First-principles data

monoclinic Co$_2$MnSe$_4$ (space group C2/m, no. 12)
functional: DFT (r2SCAN)
total magnetic moment per atom: 0.7 μB/atom

tetragonal PbAc$_2$S$_4$ (space group I$\bar{4}$2d, no. 122)
functional: r2SCAN+rVV10
valence-band hole effective mass within the ab plane: 1.1 m_e
m$_h$* (∥ c): 5.1 m_e

Nb2V2CoNi (space group Amm2)
functional: DFT (r2SCAN)
relative change in magnetic moment per unit volumetric strain, (dM/M)/(dV/V): 6.90
inverse volume compressibility: 194 GPa

ilmenite NiTiO$_3$
functional: r2SCAN+U
valence-band separation E$_{v1}$ − E$_{v2}$ within the VBM spin channel: 0.07 eV

tetragonal Y$_5$Sc$_4$In$_4$ (space group I4/m, no. 87)
functional: DFT (r2SCAN)
shortest Sc–In distance: 3.02 Å
shortest Y–In distance: 3.18 Å

monoclinic Nd$_5$O$_4$(TeO$_3$)$_2$Cl$_3$ (space group C2/m, no. 12)
functional: DFT (r2SCAN)
hole effective mass along b: 0.81 m_e
hole mass along the a-axis: 14 m_e

AcHBrCl (space group R3m)
functional: r2SCAN+rVV10
energy spacing of the two uppermost valence bands: 0.53 eV

triclinic C$_{22}$H$_{24}$N$_2$O$_8$ (space group P$\bar{1}$, no. 2)
functional: r2SCAN+rVV10 shifted to the HSE06 gap
real part of the refractive index at 589 nm with the electric field 44° off the b axis: 1.51
RI at 589 nm (42° from the c axis): 1.88
real part of the refractive index at 589 nm with the electric field 47° off the b axis: 2.19

tetragonal K$_4$HgBr$_6$ (space group P4/mnc, no. 128)
functional: r2SCAN+rVV10
shortest Hg–Br distance: 2.54 Å
shortest K–Br distance: 3.29 Å

Rb3Ac3ZrO8 (space group R-3m)
functional: DFT (r2SCAN)
volume per atom: 21 Å3/atom

orthorhombic SrRu$_2$Ge$_2$ (space group Fddd, no. 70)
functional: DFT (r2SCAN)
interband part of Im ε(ω) at a photon energy of 0.5 eV: 38
interband part of Im ε(ω) at a photon energy of 0.75 eV: 26
interband part of Im ε(ω) at a photon energy of 1 eV: 24
interband part of Im ε(ω) at a photon energy of 1.25 eV: 20
interband part of Im ε(ω) at a photon energy of 1.5 eV: 16
interband part of Im ε(ω) at a photon energy of 2 eV: 14

tetragonal Ca$_2$IrGe$_2$ (space group P4/mbm, no. 127)
functional: DFT (r2SCAN)
average interband ε₂ between 800 and 2500 nm: 14

tetragonal LaNiRhP$_2$ (space group P4/nmm, no. 129)
functional: DFT (r2SCAN)
G-modulus: 80.0 GPa
Young's modulus (Y): 204 GPa
lateral contraction ratio ν: 0.27
calculated density: 7.51 g/cc
inverse volume compressibility: 151 GPa
universal anisotropic index: 0.26

tetragonal Ti$_4$TaMn$_5$ (space group P4/mmm, no. 123)
functional: DFT (r2SCAN)
saturation magnetization: 0.32 T
degree of spin polarisation at the Fermi energy: -69 %

trigonal MgNi$_2$F$_6$ (space group P$\bar{3}$1m, no. 162)
functional: r2SCAN+U
conduction-band effective mass parallel to the ab plane: 33 m_e

orthorhombic BaAuSn$_2$ (space group Cmcm, no. 63)
functional: DFT (r2SCAN)
computed energy gap including spin-orbit interaction: 0.00 eV